Computed values

Formula & Symmetry & Case & Method & Remark & Surface energy [J/m^2] \\
\hline
CaZnTeO5(010) surface & C2/c & 9.2 Å thick layer & DFT-PBEsol & - & 1.6 \\
BaPdSbO6(11-20) surface & P312 & 5.3 Å thick layer & DFT-PBEsol & - & 1.0 \\
Ti2PtCuAl2(11-20) surface & P-6m2 & 4.3 Å thick layer & DFT-HSE06 & doubtful: it includes the strain energy of another functional's geometry & 1.9 \\
YScGe2 & Pmc21 & (010) surface, 11.1 Å film & DFT-r2SCAN & - & 1.5 \\
Mg3Y2Au4(10-10) surface & P-3m1 & 12.3 Å thick layer & MS0 & doubtful: it includes the strain energy of another functional's geometry & 1.2 \\
Mg6In2N(111) surface & Fm-3m & 20.4 Å thick layer & vdW-DF3-opt1 & doubtful: it includes the strain energy of another functional's geometry & 0.7 \\
Pu2Pd2In(100) surface & P4/mbm & 7.4 Å thick layer & PET-OMat-S (machine-learned potential) & not the ground state & 1.1 \\
Sc2GaSn3(001) surface & I4_1/amd & 15.1 Å thick layer & DFT (LDA) & doubtful: it includes the strain energy of another functional's geometry & 1.1 \\
Hf3C2(11-20) surface & R-3m & 8.2 Å thick layer & DFT-r2SCAN & - & 3.0 \\
Mg3RhPt2In3 & P-62m & (10-10) surface, 6.7 Å film & PET-OMat-S (machine-learned potential) & - & 1.0 \\
La2NSeF & C2/m & (110) surface, 11.4 Å film & DFT-HSE06 & - & 0.8 \\
V3W5(110) surface & P4/mmm & 8.7 Å thick layer & DFT-PBEsol & - & 3.3 \\
ScPt2In(110) surface & P4/mmm & 7.3 Å thick layer & DFT (LDA) & doubtful: it includes the strain energy of another functional's geometry & 1.3 \\
BaIr2(001) surface & P4_332 & 6.7 Å thick layer & DFT-PBEsol & - & 1.4 \\
SrGaAlS4 & P4/nbm & (101) surface, 9.2 Å film & DFT-r2SCAN & - & 0.7 \\
Ti2WCu4Al & P21/m & (100) surface, 11.6 Å film & DFT-PBEsol & - & 2.3 \\